At the r2SCAN meta-GGA level, monoclinic Sc5As2 (space group C2/c) (spin-unpolarized) shows a mass density of 4.14 g/cm3, an atomisation energy per atom of 4.60 eV/atom and an electronic DOS g(E_F) of 1.006 per eV per atom. At the r²SCAN+rVV10 level, tetragonal AgHg2GaS4 (space group I-42m) shows a shear elastic modulus of 15 GPa and a Young's modulus (Y) of 42 GPa.